- AsCl2Br (space group P1), at 2 GPa: HSE06+BSE exciton binding energy (lowest direct state) 0.560 eV, EX (lowest bright state) 2.553 eV
- BiAsO4 (space group I41/a), -1% biaxial strain in the (110) plane: r2SCAN lowest optical phonon frequency at Γ (imaginary shown as negative) 77.81 cm^-1, average electronic part of the relative permittivity 4.968, n_avg (long-wavelength limit, mean over directions) 2.229; vs expt.: unstrained BiAsO4 (tetrarooseveltite, scheelite type, I41/a): refractive index 2.2 (at 589 nm, mean index)
- MgSc2O4 (space group Fd-3m): PBEsol (remark: without LO-TO splitting) highest phonon wavenumber at q = 0 (without LO–TO splitting) 617 cm^-1
- SrBeSbH (space group P3m1): PBEsol lowest optical phonon frequency at Γ (imaginary shown as negative) 125.5 cm^-1, average electronic part of the relative permittivity 9.953, n_avg (long-wavelength limit, mean over directions) 3.155, birefringence n∥ − n⊥ relative to the optic axis -0.319
- Zn2Mg2SeTe3 (space group R3m), on the lattice of Cd2Mg2SeTe3: PBEsol computed Eg^dir 1.094 eV
- Sc2VPO8 (space group I-4m2): r2SCAN electron band mass 1.63 m0
- Ag5Cu (space group Pmmm): r2SCAN electron-phonon mass enhancement parameter λ 0.167, electron mean free path at 300 K 38.74 nm
- HgP2 (space group Pna21), +1.5% uniaxial strain along [001]: HSE06 computed band-gap energy 1.93 eV
- BaHN (space group I4mm): r2SCAN lattice constant a 4.058 Å, unit-cell parameter c 6.348 Å, density ρ 4.839 g/cc, average nearest-neighbor distance 1.538 Å, average distance from Ba to its 10 nearest neighbors 2.866 Å
- Au2CdSiS4 (space group Pmn21): r2SCAN E_f -0.45 eV/atom
- K2TlAsCl6 (space group R3): DSH computed Eg^dir 3.887 eV
- ordered Cd0.75Hg0.25Te (space group R3m), under uniaxial strain of +1.5% in the [1-100] direction: Stillinger-Weber (force field) strain energy per atom 1.195 meV/atom, uniaxial stress (tension positive) 0.760 GPa
- Cs3AgAuI (space group I4/mmm): r2SCAN static εr 8.5
- NbWTe4 (space group P2/m): r2SCAN+rVV10 (remark: without LO-TO splitting) highest phonon wavenumber at q = 0 (without LO–TO splitting) 268 cm^-1
- Sc2ZnIn (space group Fm-3m): SOGGA DOS within ~0.2 eV of EF 0.782 states/eV per atom, average band velocity magnitude at EF 2.662 10⁵ m/s
- VZnBr4 (space group C2/m), on the lattice of VCdBr4: rVV10 lowest optical phonon frequency at Γ (imaginary shown as negative) 63.52 cm^-1